[r²SCAN-D4//ωB97X-D3(BJ)] the gas-phase dissociation Pt(OH)(Me-amd) → Pt(Me-amd) + OH, Me-amd: N,N'-dimethylacetamidinato (remark: not checked against measurements): 0 K bond dissociation energy = 4.35 eV
[r²SCAN+rVV10] Si(OEt)4 adsorbed on Si(111), with one Cl on each top Si atom, coverage 0.87 per nm², intact: net charge of the adsorbed species by Bader partitioning = 0.00 e, vacuum level shift upon adsorption = -0.14 eV
[binary-encounter-Bethe (BEB) theory on G0W0 levels//ωB97X-D3(BJ)] gaseous ClNO2, name: nitryl chloride (remark: this method missed its lab check): maximum total electron-impact ionization cross section = 7.52 Å²
[r²SCAN] amorphous In2O3, In atom (bonded to 6 O; 2.99 Å from the defect) at interstitial H (charge +1; as a hydroxyl; nearest metals In at 2.5 Å, In at 2.6 Å, In at 2.7 Å, In at 2.8 Å and In at 3.0 Å) (remark: not checked against measurements; a learned potential made the glass; without the cell's charged background, about 0.2 eV higher per unit of positive charge; with the core hole its sign may differ): In 1s binding energy shift in the initial-state approximation, relative to the In mean in the pristine film = 0.28 eV, initial-state indium 1s core-electron binding energy minus that of the same atom without the defect = 0.04 eV